Simulation summary

According to rev-vdW-DF2, trigonal F4FeMn3Se4 (P3m1, No. 156) (remark: doubtful: the cell and its end members may not have kept one structure) has an energy of mixing from MnSeF and FeSeF in the P3m1 structure of 10.34 meV/atom. At the LDA level, monoclinic F2FeMnSe2 (Pm, No. 6) (remark: doubtful: it includes the strain energy of another functional's geometry) shows an energy of mixing from MnSeF and FeSeF in the P3m1 structure of 12.57 meV/atom.